Calculated properties

Formula  Symmetry  Case  measured  Functional  Remark  Result
ordered In$_{0.75}$Al$_{0.25}$Sb  I-42m  In-site Hg (site 2 of 2), 1 in every 12 substituted  -  N12  doubtful: it includes the strain energy of another functional's geometry  substitutional energy 0.66 eV
Ag2CdGeS4  Pmn21  Se substituting for S (site 2 of 3), 1 in 16  -  DFT-LDA  doubtful: it includes the strain energy of another functional's geometry  substitutional energy 0.43 eV
Ba3NbFe2O9  P-3m1  Co substituting for Fe, 1 in 4  -  r²SCAN  -  substitutional energy 1.39 eV
Sn2MnTe4  C2/m  (100) surface, 13.5 Å film  -  GGA-PBEsol  -  surface energy 0.33 J m-2
Si$_{3}$Ta$_{5}$  Fmmm  Si-site Bi (9-fold site), 1 in every 12 substituted  -  MS-PBEl  doubtful: it includes the strain energy of another functional's geometry  substitutional energy 4.77 eV
Mg2HgO3  C2/m  -  -  r2SCAN+D3(BJ)  -  average volume per atom 11.1 Å^3/atom
HfZrSnN  P-6m2  neutral Zr-on-Hf antisite, 32-atom cell  -  r²SCAN  -  density of states within about 0.4 eV of the Fermi energy 0.423 states/eV per atom
Ba$_{2}$Bi$_{3}$Pd$_{4}$Sb  C222  Bi-site Si (4-fold site), 1 in every 9 substituted  -  r²SCAN  -  density of states within about 0.4 eV of the Fermi energy 0.489 states/eV per atom
Gd2S3-type Y2O3  Pnma  (001) surface, 19.2 Å film  Y2O3 (cubic, Ia-3): mean surface energy = 1.66 J/m² (surface enthalpy)  WC  doubtful: it includes the strain energy of another functional's geometry  surface energy 2.04 J m-2
AsBi$_{2}$In$_{2}$Sr$_{2}$  C2/m  -  -  GGA-PBEsol  -  density of states within about 0.4 eV of the Fermi energy 0.341 states/eV per atom
AlZn$_{4}$ (10-11) surface  R-3m  slab thickness = 9.6 Å  -  HSEsol  -  calculated bandgap 0.00 eV
Cu$_{3}$NiSe$_{2}$Te$_{2}$  Cmm2  -  -  DFT-LDA  -  density of states within about 0.4 eV of the Fermi energy 0.750 states/eV per atom
Br$_{2}$S$_{2}$Zr  -  2D sheet  -  HISS  -  calculated largest E$_{g}$ near the Fermi energy 2.931 eV; calculated energy gap between occupied and unoccupied states 2.931 eV
Mn$_{6}$MoSi$_{3}$W$_{2}$  C2/m  -  -  PET-OMat-S (machine-learned potential)  -  isotropic shear modulus μ (Hill approximation) 123.2 GPa; Hill Young's modulus E$_{H}$ 320.3 GPa; max. Γ phonon freq. (computed cell) 343.5 cm-1; enthalpy of mixing ΔH$_{mix}$ from the P4/mmm end members WMn$_{2}$Si and MoMn$_{2}$Si 0.596 meV atom⁻¹; Hill-averaged Poisson ratio 0.300; polycrystalline longitudinal sound velocity 6.578 km s⁻¹
As$_{2}$In$_{3}$Sb  P-3m1  neutral As on the In site (next to 6 As), vs. pure elements, 24 atoms/cell  -  r²SCAN  doubtful: it includes the strain energy of another functional's geometry  defect formation enthalpy ΔH$_{f}$ 0.78 eV
IrW (110) surface  P4/mmm  slab thickness = 7.8 Å  -  r2SCAN+SOC  -  electron work function 4.89 eV